DFT results

| crystal | symmetry | functional | electron effective mass [m_0] |
|---|---|---|---|
| ScSbSe2Te | #160 | LDA | 1.05 |
| ordered LiTa0.5Nb0.5O3 | #148 | PBE+U | 0.61 |